At the GGA-PBE level, Zn2MgO3 (space group P6_3mc, No. 186) ((10-10) plane strained biaxially by +3%, remaining dimensions unchanged) shows a directional harmonic mean hole mass ⟨1/m_h*⟩⁻¹ of 0.902 m_e, an E(ε) − E(0) of 17.40 meV per atom and an avg. in-plane stress (+ = tension) of 7.345 GPa.

At the GGA-PBEsol level, GeSi2 (space group C2/m) shows a directional harmonic mean hole mass ⟨1/m_h*⟩⁻¹ of 0.163 m_e.

According to GGA-PBE, Hf2SSe3 (space group Cm) has a directional harmonic mean hole mass ⟨1/m_h*⟩⁻¹ of 0.269 m_e.

At the GGA-PBE level, Sr2TiPbO6 (space group Amm2) (remark: doubtful) shows a directional harmonic mean hole mass ⟨1/m_h*⟩⁻¹ of 1.460 m_e.

According to GGA-PBE, AlGa2N3 (space group P-3m1, No. 164) (under 8 GPa) (remark: doubtful) has a directional harmonic mean hole mass ⟨1/m_h*⟩⁻¹ of 0.727 m_e.

According to WC, PbCsClBr2 (space group P4/mmm, No. 123) has a directional harmonic mean hole mass ⟨1/m_h*⟩⁻¹ of 0.151 m_e, a G_VRH of 9.56 GPa, a polycrystalline Young's modulus (Hill) of 25.28 GPa, a C11 of 57.10 GPa and a C12 of 6.28 GPa.

At the r²SCAN+rVV10 level, PbZrSr2O6 (space group P4mm, No. 99) (with the lattice vectors of Sr2ZrTiO6) (remark: doubtful) shows a directional harmonic mean hole mass ⟨1/m_h*⟩⁻¹ of 0.587 m_e.

At the GGA-PBEsol level, TiSi2O6 (space group C2, No. 5) ((100) plane strained biaxially by +1%, remaining dimensions unchanged) shows a directional harmonic mean hole mass ⟨1/m_h*⟩⁻¹ of 2.648 m_e, an E(ε) − E(0) of 0.052 meV per atom and an avg. in-plane stress (+ = tension) of 0.440 GPa.

At the LDA level, Si2C3 (space group I-4m2, No. 119) (-2.4% strain applied along the [001] axis) (remark: doubtful) shows a directional harmonic mean hole mass ⟨1/m_h*⟩⁻¹ of 0.663 m_e.

According to r²SCAN, LiBiO3 (space group R-3) has a directional harmonic mean hole mass ⟨1/m_h*⟩⁻¹ of 2.808 m_e.

According to GLLB-SC, Sn2Zn2P3As (space group C2, No. 5) (-1% biaxial strain parallel to (010)) has a directional harmonic mean hole mass ⟨1/m_h*⟩⁻¹ of 0.169 m_e.

At the GFN1-xTB (tight binding) level, Mo4Se5S3 (space group Cm, No. 8) (-1% strain applied along the [010] axis) shows a directional harmonic mean hole mass ⟨1/m_h*⟩⁻¹ of 1.290 m_e, an E(ε) − E(0) of 0.756 meV per atom and a uniaxial stress (+ tensile, − compressive) of -1.280 GPa.

According to revPBE, an ultrathin sheet of GeS has a directional harmonic mean hole mass ⟨1/m_h*⟩⁻¹ of 0.179 m_e.

According to LDA, HgCdSnSe3 (space group P3m1, No. 156) (remark: doubtful: the gap is so narrow that the bands may be inverted) has a directional harmonic mean hole mass ⟨1/m_h*⟩⁻¹ of 0.497 m_e.

According to LDA, Rb3NaH4 (space group Pmmm, No. 47) (-1% strain applied along the [010] axis) has a directional harmonic mean hole mass ⟨1/m_h*⟩⁻¹ of 0.634 m_e.

According to GGA-PBE, Zn5CdS4Se2 (space group P3m1, No. 156) (+0.8% strain applied along the [1-100] axis) has a directional harmonic mean hole mass ⟨1/m_h*⟩⁻¹ of 0.350 m_e, an E(ε) − E(0) of 0.263 meV per atom and a uniaxial stress (+ tensile, − compressive) of 0.585 GPa.

According to GGA-PBEsol, ZnSrBaO3 (space group Imm2, No. 44) (remark: doubtful) has a directional harmonic mean hole mass ⟨1/m_h*⟩⁻¹ of 1.575 m_e.

According to LDA, GaAl4InN6 (space group P3m1, No. 156) (+3% biaxial strain parallel to (10-10)) has a directional harmonic mean hole mass ⟨1/m_h*⟩⁻¹ of 0.704 m_e, an E(ε) − E(0) of 23.07 meV per atom and an avg. in-plane stress (+ = tension) of 10.86 GPa.

Experimentally, InSe (γ, R3m) has a hole mass of 0.17 m_e (along c, photoluminescence). At the r²SCAN+D3(BJ) level, monoclinic InSe shows a directional harmonic mean hole mass ⟨1/m_h*⟩⁻¹ of 0.316 m_e.

At the GGA-PBEsol level, Ti2N2O (space group Cmc2_1, No. 36) (+0.75% biaxial strain parallel to (010)) (remark: doubtful) shows a directional harmonic mean hole mass ⟨1/m_h*⟩⁻¹ of 1.719 m_e.

According to SCAN, SnNa2As2 (space group Ibam, No. 72) has a directional harmonic mean hole mass ⟨1/m_h*⟩⁻¹ of 0.458 m_e.

According to r²SCAN, α-CdSO4 (space group Pmn2_1, No. 31) (+3% biaxial strain parallel to (100)) (remark: doubtful) has a directional harmonic mean hole mass ⟨1/m_h*⟩⁻¹ of 5.686 m_e.

At the GLLB-SC level, TaYO4 (space group P2_1, No. 4) shows a directional harmonic mean hole mass ⟨1/m_h*⟩⁻¹ of 2.244 m_e.

At the GLLB-SC level, cubic SnCsBr3 (space group Pm-3m, No. 221) (-2% strain applied along the [110] axis) shows a directional harmonic mean hole mass ⟨1/m_h*⟩⁻¹ of 0.103 m_e.

According to PBE+D3, an ultrathin sheet of Bi3SbTe6 has a directional harmonic mean hole mass ⟨1/m_h*⟩⁻¹ of 0.445 m_e.

At the GGA-PBEsol level, pyrargyrite (Ag3SbS3) (under 1 GPa) shows a directional harmonic mean hole mass ⟨1/m_h*⟩⁻¹ of 0.472 m_e.

According to GGA-PBE, rock-salt CaSe (+1.5% strain applied along the [110] axis) has a directional harmonic mean hole mass ⟨1/m_h*⟩⁻¹ of 0.408 m_e, an E(ε) − E(0) of 1.168 meV per atom and a uniaxial stress (+ tensile, − compressive) of 1.072 GPa.

According to SCAN, TiHfO4 (space group I-4m2, No. 119) has a directional harmonic mean hole mass ⟨1/m_h*⟩⁻¹ of 2.463 m_e.

According to r²SCAN+rVV10, ScInAlN3 (space group Cm) (Cm order with 29% unlike pairs) has a directional harmonic mean hole mass ⟨1/m_h*⟩⁻¹ of 0.672 m_e.

According to PBE+D4, Zn3HgCdTe5 (space group Cm, No. 8) (+3% strain applied along the [001] axis) has a directional harmonic mean hole mass ⟨1/m_h*⟩⁻¹ of 0.109 m_e, an E(ε) − E(0) of 2.822 meV per atom and a uniaxial stress (+ tensile, − compressive) of 1.008 GPa.

At the LDA level, NbSc2NaO6 (space group P4mm, No. 99) (remark: doubtful) shows a directional harmonic mean hole mass ⟨1/m_h*⟩⁻¹ of 1.786 m_e.

According to r²SCAN, Ruddlesden–Popper TiLaKO4 ((001) plane strained biaxially by +1.6%, remaining dimensions unchanged) (remark: doubtful) has a directional harmonic mean hole mass ⟨1/m_h*⟩⁻¹ of 5.915 m_e.